Within HSE06 on r2SCAN geometries, a Ga atom (bonded to 4 O; 2.40 Å from the defect) at an O vacancy (charge +2; the missing O was bonded to 1 In, 2 Ga and 1 Zn; nearest metals In at 2.0 Å, Ga at 2.0 Å, Zn at 2.2 Å, Ga at 2.4 Å and Ga at 3.4 Å) in amorphous InGaZnO_x (In/Ga/Zn molar ratio 2/3/1) (remark: such values missed their lab check; a learned potential made the glass; includes a lasting rearrangement of the glass; the sign means little, as η is near 1) is found to have a ⁷¹Ga C_Q of 11.1 MHz.